compound & symmetry & theory & net magnetic moment [μB per atom] \\
\hline
orthorhombic NaYCl₄ & Imma & r²SCAN+rVV10 & 0.00 \\
tetragonal Cs₂BeTi₃O₈ & P4̄m2 & r2SCAN meta-GGA & 0.00 \\